We ran DFT (PBEsol) on Ti<sub>2</sub>Ir<sub>3</sub>Ni<sub>2</sub>Al<sub>3</sub> [P4mm] and found that its volume is 13.3 Å³ per atom.